DFT results

- VTaO₅ [No. 62], Re substitutional on Ta, site fraction 1/4: GAM (remark: doubtful: the moment doesn't fit the electron count, so bands are partly filled on this k-mesh) net spin moment of the cell 1.5 μB, largest spin moment on one atom 0.857 μB
- Mg₆Hg₄S₂TeSe₇ [No. 6]: r²SCAN formation energy -1.0 eV per atom